DFT results

Compound	System	Theory	Distance from the As atom to its nearest neighbour, Sn (charge -1) [Å]
alpha-tin monoxide	interstitial arsenic (As_i)	DFT-HSE06	2.36